Calculated properties

At the r²SCAN+rVV10 level, a loss peak (mostly the O-H stretch of OH bonded to Ru and Si) in the infrared difference spectrum (after less before, reacting groups only, field normal to the surface, 20 cm-1 line width) of the step O-Ru(C5H5)* + H2O → O-Ru(OH)* + CpH (earlier: RuCp2 binds at O-H and loses Cp as CpH) on Q³ α-cristobalite SiO<sub>2</sub>(101) surface (4.9 SiOH nm⁻²) (simulation cell of 1.6 nm²) (remark: not checked against measurements; the product may have lower forms) shows an IR intensity loss per cell (equivalent single line of the same peak height) of 6.2 km/mol.